Calculated properties

compound; space group; system; method; E_f [eV per atom]; observed
BiCrTeO6; P312; -; DFT-r2SCAN; -1.59; -
rhombohedral Eu1 Pd1 Pt2; R3̄m; -; DFT-r2SCAN; -0.83; -
tetragonal manganese(III) fluoride (MnF₃); I4₁22; -; r2SCAN+U; -2.65; MnF3 (C2/c): formation enthalpy -261 kcal/mol (298.15 K)
NiAs-type vanadium monosulfide; -; -; DFT-PBE; -0.90; formation enthalpy -188 kJ/mol (B8, 298 K)
Ba2ZnBr4F2; Pm; -; DFT-r2SCAN; -2.58; -
tetragonal Al8 Fe4 Lu1; I4/mmm; -; DFT-r2SCAN; -0.38; -
monoclinic Ag1 Hg1 I1 S1; P2/m; -; r2SCAN+rVV10; -0.26; -
monoclinic Cs1 F6 Lu1 Pb1; C2/m; -; DFT-PBE; -3.16; -
monoclinic Na2 O3 Ti1; Cc; -; DFT-HSE06; -2.48; Na2 O3 Ti1 (A): formation enthalpy -1576.1 kJ/mol, or -2.7226 eV/atom (298 K)
tetragonal Fe1 Mn5 Si2; P4̄m2; -; DFT-r2SCAN; -0.25; -
trigonal Gd1 Sn1 Zn1; P3m1; -; DFT-r2SCAN; -0.59; -
orthorhombic Ag3 Cs1 Pr2 Te5; Cmcm; -; r2SCAN+rVV10; -1.07; -
orthorhombic Cs1 K1 Pt1 Te2; Cmcm; -; optB86b-vdW; -0.70; -
hexagonal Li1 S2 Sm1; P6₃mc; -; vdW-DF-cx; -1.87; -
tetragonal aluminum orthoborate (AlBO₃); I4̄m2; -; DFT-PBE; -2.49; -
cubic potassium copper fluoride (KCuF₃); Pm3̄m; -; DFT-r2SCAN; -2.37; -
orthorhombic Np1 O5 Ti1; P222₁; -; r2SCAN+rVV10; -2.98; -
triclinic Cr1 Mn1 O6 Ti2; P1; -; r2SCAN+U; -2.77; -
antifluorite magnesium plumbide; -; -; DFT-r2SCAN; -0.17; formation enthalpy -52.72 kJ/mol
Y7Ir5Te8; Amm2; -; r2SCAN+rVV10; -1.16; -
CdPO3F; R-3; -; r2SCAN+rVV10; -2.24; -
cubic Al12 Mg16 Th1; I4̄3m; -; DFT-r2SCAN; -0.06; -
rhombohedral K₂Sn₂O₃; R3̄m; -; r2SCAN+rVV10; -1.63; -
monoclinic Cu5 Lu1 S4; C2/c; -; DFT-PBE; -0.59; -
orthorhombic Ca1 Ge1 H2 Sr2; Cmcm; -; r2SCANh; -0.64; -
Ba10O; P-4; no spin; DFT-r2SCAN; -0.46; -
B1 rubidium iodide; -; -; r2SCAN+rVV10; -1.71; formation enthalpy -333.9 kJ/mol, or -1.73 eV/atom (B1, 298.15 K)
tetragonal Ag4 K2 Se3; P4̄m2; -; DFT-PBE; -0.45; -
triclinic Cr1 H3 O3; P1; -; r2SCAN+rVV10; -1.57; Cr1 H3 O3 (phase not stated): formation enthalpy -254.3 kcal/mol (298 K, precipitated)
tetragonal Sc1 Si1 V1; P4/nmm; -; DFT-r2SCAN; -0.69; -
ErMgF5; P21/m; -; DFT-r2SCAN; -4.14; -
monoclinic Ge1 Te4 Tl4; P2₁; spin-unpolarized; r2SCAN+rVV10; -0.25; -